First-principles data

Task: estimate the ωB97M-V/SMD//B3LYP-D4 result for the first transition state in the aqueous cleavage of the Si-O bond of Si(OH)3-OH by OH⁻ (no further explicit waters, etchant at 1 mol/L, associative path; at this point: Si-O forms).
Answer: Si–O(leaving group) Wiberg bond index 0.72, intrinsic atomic orbital (IAO) charge on the Si center 1.91 e, IAO charge on the leaving O -0.95 e and Wiberg bond index of the forming Si–O bond 0.21

Q: What does ωB97M-V//ωB97X-D3(BJ) give for the gas-phase silylation SiBr4 + SiHCl3 → SiBr3SiCl3 + HBr?
A: The Eckart tunneling correction factor for the highest transition state at 100 °C is 1.9, the Eckart tunneling correction factor for the highest transition state at 200 °C is 1.5, the Eckart tunneling correction factor for the highest transition state at 300 °C is 1.3 and the Eckart tunneling correction factor for the highest transition state at 400 °C is 1.2.

Task: estimate the optB88-vdW//rev-vdW-DF2 result for the reaction Ru(acac)2(CO)2* → Ru(acac)(CO)2* + acac* on Ru(0001) precovered with 5.0 CH3 per nm² (1.59 nm² cell, acac: acetylacetonate) (remark: the same calculation in rev-vdW-DF2 missed its lab check on clean surfaces' barriers; the clean surface's value is doubtful).
Answer: ΔEa,app (covered − clean), with gas-phase reference states 1.68 eV

Task: estimate the optB88-vdW//rev-vdW-DF2 result for CH3C(CH2)OH adsorbed on the Ir (100) facet (remark: the same calculation in rev-vdW-DF2 missed its lab check).
Answer: adsorption energy E_ads (negative = bound) -1.79 eV and E_f [CH4(g)/H2O(g)/H2(g) reference] 1.52 eV

Task: estimate the LAK on r2SCAN geometries result for InGaZnO4 (space group R3m) doped with 1.4×10²¹ cm⁻³ S on 2.78% of the O sites (Ga and Zn separated into different layers, periodic neutral dopants, 1Ga+3Zn neighbor site, undoped r2SCAN lattice parameters, site sym. m, w/o SOC) (remark: not checked against measurements; another form is close in energy, and other methods may prefer it).
Answer: valence-band shift ΔEv relative to the undoped crystal, aligned at the host cores 0.228 eV, VBM spectral weight 60 %, VBM weight on S 21 %, ΔEC on doping (host-core aligned) 0.099 eV, unfolded spectral weight of the conduction band minimum 97 % and atom-projected weight of S at the conduction band edge EC 1.1 %

Q: What does RPBE//r2SCAN+rVV10 give for the reaction SiH3* → SiH2* + H* (decomposition of an adsorbed fragment; the group's H moves to a surface Al atom that is three or more bonds from its site, and its Si atom bonds to a surface N atom that is two bonds from its site) at two bonded surface atoms (Al-H and N-SiH3) on otherwise bare AlN(10-10) surface (1.23 nm² surface cell) (remark: not checked against measurements)?
A: The ΔE_rxn is 0.91 eV.

Q: What does optB88-vdW on rev-vdW-DF2 geometries give for an ordered monolayer of the carboxylic acid C19H38O2 (R-COOH → RCOO* + ½ H2, R = octadecyl) on (110) face of bare copper (packing density 3.72 molecules/nm², 1 per supercell) (remark: not checked against measurements; noisy by about 0.05 eV)?
A: The work function of the unfunctionalized surface is 4.76 eV.

Task: estimate the RPBE//rev-vdW-DF2 result for an adlayer of atomic Al on Al-terminated D023-ZrAl3(110) (1.47 nm² surface supercell) (remark: not checked against measurements).
Answer: mean formation energy per adsorbate under Al-rich conditions (μ_Al of the bulk solid) at 0.7 nm⁻² 0.00 eV, mean formation energy per adsorbate under Al-rich conditions (μ_Al of the bulk solid) at 2.0 nm⁻² 0.00 eV and mean formation energy per adsorbate under Al-rich conditions (μ_Al of the bulk solid) at 16.3 nm⁻² -0.01 eV